tetragonal ClFLi₂ (space group P4/mmm, #123)
functional: AM05
remark: doubtful: it includes the strain energy of another functional's geometry
ΔE_mix vs. Fm3̄m LiF and Fm3̄m LiCl: 166.8 meV atom⁻¹